Compound & Space group & Functional & Result \\
\hline
trigonal C$_3$HBN & P$\bar{3}$m1, trigonal & HSE06 & calculated least direct gap 4.29 eV \\
tetragonal BaClF$_5$ & I4/mcm, tetragonal & the RPA on formation and cohesion (on r²SCAN's orbitals) & formation energy by the RPA -1.97 eV per atom; cohesive energy by the RPA 2.91 eV per atom \\
tetragonal iridium vanadium oxide IrVO$_4$ & I4$_1$md, tetragonal & r2SCAN & net magnetic moment 0.0 μB per atom \\
trigonal rhodium gallium phosphide RhGa$_3$P$_2$ & P3m1, trigonal & r²SCAN+rVV10 & volume 19 Å³ per atom \\
orthorhombic rhodium indium antimonide RhInSb$_2$ & Immm, orthorhombic & r²SCAN+rVV10 & volume 26 Å³ per atom \\
orthorhombic indium tungsten oxide In$_2$W$_2$O$_5$ & Pbca, orthorhombic & r2SCAN & formation energy -1.7 eV per atom \\
monoclinic B$_3$LiO$_5$ & P2$_1$, monoclinic & G₀W₀@r²SCAN & calculated least direct gap by G0W0 with spin-orbit coupling 11.76 eV; calculated excess of the least direct gap over the band gap by G0W0 with spin-orbit coupling 0.08 eV \\
triclinic CCu$_6$F$_4$O$_{22}$Si$_8$ & P$\bar{1}$, triclinic & r²SCAN+U+rVV10 & bulk modulus 46 GPa \\